Simulation summary

## FePtPd₃Ir₃ (space group Pmm2), parallel spins
TM results
V/N: 14 A^3/atom

## CuCoSnSe₄ (space group Imma)
MACE-MPA-0 (machine-learned potential) results
formation energy from the elements: -0.3 eV atom⁻¹